Simulation summary

| crystal | space group | method | result |
|---|---|---|---|
| rhombohedral IrRuLa6 | No. 148 | r2SCAN | Ru NQCC (absolute value) 2.82 MHz; Ru NQR frequency ν_NQR (highest line) 0.846 MHz |
| monoclinic WTi3 | No. 11 | r2SCAN | stiffness matrix element C46 22.4 GPa |